DFT results

Compound  Case  Theory  Remark  A_iso(²⁹Si) [MHz]  Anisotropic ²⁹Si hyperfine constant b (A∥ = a + 2b) [MHz]
diamond cubic Si  substitutional Au impurity next to Cr in an interstitial position (Au_Si–Cr_i), charge +1, spin 1, about C3v symmetry, nucleus: Si with 3 Si at 2.35 to 2.40 Å, 1 Au at 2.49 Å and 1 Cr at 2.72 Å, 2.72 Å from the atom with the most spin, mean of 3 alike  DD-PBE0 on HSE06 geometries  may be spin-contaminated; the isotropic part lacks core polarization  44.7  9.59
3C-SiC  Pt dopant on a Si site (PtSi), 3C polytype, charge +1, spin 1/2, about C1 symmetry, nucleus: Si with 4 C at 1.88 to 1.90 Å, 3.15 Å from the atom with the most spin  HSE06 hybrid DFT  the isotropic part lacks core polarization  -16.4  -1.51